Calculated properties

According to DD-PBE0, fluorine substituting for oxygen in amorphous indium gallium oxide with In:Ga = 1:2 (remark: a learned potential made the glass; not checked against measurements; a lower hop is often missed; one hop doesn't show how mobile it is; the sites that gave a value needn't be typical) has a site-to-site standard deviation of the lowest single-hop migration barrier of F in charge state +1 of 0.74 eV. At the DD-PBE0 level, interstitial hydrogen in amorphous indium hafnium zinc oxide (In:Hf:Zn = 3:1:2) (remark: a learned potential made the glass; not checked against measurements; in r2SCAN it would probably ionise first at some sites) shows a site-to-site variation (standard deviation) of the lowest single-step migration energy, H moving among metals at charge -1 of 0.30 eV and a σ over sites of the lowest single-hop barrier for metal-bonded H to hydroxyl, charge -1 of 0.47 eV. At the HSE level, H interstitial in an amorphous In-Mg mixed oxide (In:Mg = 5:1 by moles of metal) (remark: a learned potential made the glass; not checked against measurements; in r2SCAN it would probably ionise first at some sites) shows a site-to-site variation (standard deviation) of the lowest single-step migration energy, H moving among metals at charge -1 of 0.46 eV. According to HSE06 (relaxed in HSE06), interstitial H in amorphous In-Ga-Zn oxide (In:Ga:Zn = 2:3:1) (remark: a learned potential made the glass; not checked against measurements; in r2SCAN it would probably ionise first at some sites) has a site-to-site variation (standard deviation) of the lowest single-step migration energy, H moving among metals at charge -1 of 0.31 eV. According to HSE06 (relaxed in HSE06), one Cl atom replacing one O atom in amorphous In-Ga-Zn oxide (In:Ga:Zn atomic ratio 5:1:6) (remark: a learned potential made the glass; not checked against measurements; a lower hop is often missed; one hop doesn't show how mobile it is; the sites that gave a value needn't be typical) has a site-to-site standard deviation of the lowest single-hop migration barrier of Cl in charge state +1 of 0.81 eV. According to HSE, interstitial chlorine in amorphous indium gallium zinc oxide (In:Ga:Zn = 2:1:1) (remark: a learned potential made the glass; not checked against measurements; a lower hop is often missed; one hop doesn't show how mobile it is; the sites that gave a value needn't be typical) has a site-to-site standard deviation of the lowest single-hop migration barrier of Cl in charge state -1 of 0.51 eV. According to DD-PBE0, interstitial oxygen in amorphous indium gallium zinc oxide (In:Ga:Zn = 4:1:1) (remark: a learned potential made the glass; not checked against measurements; it may sooner change its charge at most sites; a lower hop is often missed) has a standard deviation over sites of the lowest single-hop barrier (charge -2, the spare oxide ion moves on) of 0.41 eV and a standard deviation over sites of the lowest single-hop barrier (charge 0, the O-O bond passes to another pair of O) of 0.18 eV. At the HSE06 (relaxed in HSE06) level, interstitial oxygen in amorphous In$_{2}$O$_{3}$ (remark: a learned potential made the glass; not checked against measurements; it may sooner change its charge at most sites; a lower hop is often missed) shows a standard deviation over sites of the lowest single-hop barrier (charge 0, the O-O bond passes to another pair of O) of 0.18 eV. At the HSE level, fluorine substituting for oxygen in amorphous gallium zinc oxide with Ga:Zn = 1:2 (remark: a learned potential made the glass; not checked against measurements; a lower hop is often missed; one hop doesn't show how mobile it is; the sites that gave a value needn't be typical) shows a site-to-site standard deviation of the lowest single-hop migration barrier of F in charge state +1 of 0.43 eV. According to r²SCAN, O-vacancy defect in a-InGaZnO$_{4}$ cooled at 270 K ps⁻¹ (remark: a learned potential made the glass; not checked against measurements) has a σ(E$_{m}$,min) over sites, single vacancy hop, q = +2 of 0.25 eV. According to DD-PBE0, Cl interstitial in an amorphous Ga-Zn mixed oxide (Ga:Zn = 2:1 by moles of metal) (remark: a learned potential made the glass; not checked against measurements; a lower hop is often missed; one hop doesn't show how mobile it is) has a site-to-site standard deviation of the lowest single-hop migration barrier of Cl in charge state -1 of 0.28 eV. At the DD-PBE0 level, V_O defect in amorphous In-Hf oxide, In/Hf = 5/1 (remark: a learned potential made the glass; not checked against measurements) shows a σ(E$_{m}$,min) over sites, single vacancy hop, q = +2 of 0.31 eV.